According to DFT (r2SCAN), ZrPdZn2 (space group P21/m, No. 11) has a V/N of 16.4 Å³/atom.
At the r2SCAN+rVV10 level, ThTeS (space group Pnma, No. 62) shows a formation enthalpy of -1.98 eV per atom.
At the r2SCAN+rVV10 level, C17H12Br2N4O2S (space group P-1) shows an average QTAIM atomic volume of C of 9.8 Å^3, an average QTAIM atomic volume of H of 5.9 Å^3, an average QTAIM atomic volume of O of 17.6 Å^3, an average QTAIM atomic volume of N of 12.5 Å^3, an average QTAIM atomic volume of S of 23.7 Å^3 and an average QTAIM atomic volume of Br of 36.6 Å^3.
According to DFT (r2SCAN), Co2CrSi (space group Fm-3m, No. 225) has an imaginary part of the dielectric constant due to interband transitions at 0.5 eV of 23, an imaginary part of the dielectric constant due to interband transitions at 0.75 eV of 25, an imaginary part of the dielectric constant due to interband transitions at 1 eV of 23, an imaginary part of the dielectric constant due to interband transitions at 1.25 eV of 16, an imaginary part of the dielectric constant due to interband transitions at 1.5 eV of 11 and an imaginary part of the dielectric constant due to interband transitions at 2 eV of 14.
According to r2SCAN+U+rVV10, MnTeF2 (space group R-3m, No. 166) has an unscreened Drude plasma frequency ħω_p of 5.93 eV, a minimum unscreened ħω_p over polarizations of 0.06 eV, a lowest-energy plasmon of 4.86 eV, an interband absorption onset energy of 2.04 eV, a width of the transparent region above the plasmon frequency of 0.54 eV and a plasmonic quality factor −ε_1/ε_2 at 633 nm of 4.1.
According to hybrid DFT (HSE06), Ca3GaAs3 (space group Pnma, No. 62) has a computed minimum direct band gap of 1.03 eV and a computed band gap including spin-orbit coupling of 0.97 eV.
According to DFT (r2SCAN), YbOs2 (space group P63/mmc) has a rigidity modulus of 52.8 GPa, a Young's modulus of 147 GPa, a Poisson ratio (ν) of 0.39, a D_calc of 17.6 g/cm^3, a K of 216 GPa and a universal anisotropy factor A_U of 0.06.
At the DFT (r2SCAN) level, Hf3Ti3CoTe2 (space group P-62m, No. 189) shows an average QTAIM atomic volume of Hf of 17.8 Å^3, an average QTAIM atomic volume of Ti of 12.4 Å^3, an average QTAIM atomic volume of Co of 20.8 Å^3 and an average QTAIM atomic volume of Te of 28.6 Å^3.